Simulation summary

transition-state theory on rev-vdW-DF2//r2SCAN+rVV10 run on bare TiN(100), reaction [C8H17S]* + Ru(EtCp)2 → EtCp* + [C8H17S]Ru(EtCp) (Ru(EtCp)2 = bis(ethylcyclopentadienyl)ruthenium) at a full inhibitor layer of 1-octanethiol (bound by OctSH → C8H17S* + ½ H2; 5.6 per nm²), less one molecule per cell,, 1.78 nm² cell, gas at 10 Pa (remark: not checked against measurements; from a constrained structure, not a true saddle; the reference layer relaxed to a lower form; with estimated vibrations) finished: decadic logarithm of the rate coefficient in s⁻¹ for reaction out of the adsorbed state at 250 °C = -64.8
r2SCAN+rVV10 run on clean W(110), reaction AlMe3 → AlMe2* + Me* (AlMe3 = trimethylaluminium) at a full inhibitor layer of butanethiol (bound by BuSH → C4H9S* + ½ H2; 6.1 per nm²), less one molecule per cell,, 1.48 nm² supercell (remark: not checked against measurements; the inhibitors move aside, over an unknown barrier; the reference layer relaxed to a lower form) finished: reaction energy with the products still adsorbed, referenced to the separated reactants = -1.30 eV
ωB97M-V//r2SCAN+rVV10 run on amorphous SiO2 with 4.1 OH per nm², dicarbonyl(methylcyclopentadienyl)(nitrosyl)molybdenum adsorbed on a full inhibitor layer of (dimethylamino)trimethylsilane (bound by SiMe3(NMe2) + H* → SiC3H9* + C2H7N; 2.8 per nm²), 1.45 nm² cell (remark: not checked against measurements; one patch of a glass that a learned potential made; the slab has a lower form) finished: molecular ΔE_ads (negative for binding) = -0.67 eV
transition-state theory on rev-vdW-DF2//r2SCAN+rVV10 run on hydroxylated w-ZnO(0001) with 5.6 bridging OH nm⁻², reaction Ru(EtCp)2 → Ru(EtCp)* + EtCp* (Ru(EtCp)2 = bis(ethylcyclopentadienyl)ruthenium) at a full inhibitor layer of aniline (bound by aniline + OH* → C6H6N* + H2O; 4.9 per nm²), in-plane cell area 1.44 nm², pressure of the gas 10 Pa (remark: not checked against measurements; from a constrained structure, not a true saddle; the polar slab has an unscreened field; with estimated vibrations) finished: decadic logarithm of the rate coefficient in s⁻¹ for reaction out of the adsorbed state at 250 °C = -78.5